Calculated properties

[DFT-HSE06] a Si dangling bond (backed by three Si) with added F near the interface of nitrided SiO2 on Si(001), 1.4 Å into the Si from interface 1 (remark: one site in one model; shallow levels aren't counted; a lower structure may be missing): charge state stable for all Fermi levels in the Si band gap = 0.00 e